## AlN(0001) with 0.75 ML NH2 and 0.25 ML NH3 together capping every top Al atom, C atom (in C2H3O2, which has no bond to the surface; bonded to 3 H and C) of reacted acetic acid (split into C2H3O2 (with no bond to the surface) and H (on N)), adsorbate coverage of 1.00 per nm²
r2SCAN ΔSCF on r2SCAN+rVV10 geometries results
remark: its lab check passed, but had no case like this; the slab has an unscreened polarization field; the slab's own field lowers the top's lines by roughly 0.55 eV against the substrate's; other products may be lower
core-level C 1s binding energy (from the vacuum level of the adsorbate-free surface, calibrated to one measured line): 288.74 eV